DFT results

## SrMgPt2Al in I-4m2, on the lattice of CaMgPt2Al
LDA results
DOS near E_F (about ±0.2 eV): 0.376 states/eV per atom

## tetragonal SnV2 in No. 139
r2SCAN+D3(BJ) results
DOS near E_F (about ±0.2 eV): 0.630 states/eV per atom
average Fermi velocity: 3.414 10⁵ m/s
polarization-averaged intraband plasma energy: 3.939 eV
bare in-plane plasma frequency ω_p,ab: 3.908 eV
bare c-axis plasma frequency ω_p,c: 4.000 eV
bulk resistivity × MFP, directional mean: 12.74 10⁻¹⁶ Ω m²

## tetragonal Al2Cr3Ti in No. 123
WC results
DOS near E_F (about ±0.2 eV): 0.975 states/eV per atom
DOS spin polarization near E_F: -13.05 %
largest local magnetic moment (spin contribution): 2.285 Bohr magnetons

## TiP-type HfP
HSE results
DOS near E_F (about ±0.2 eV): 0.211 states/eV per atom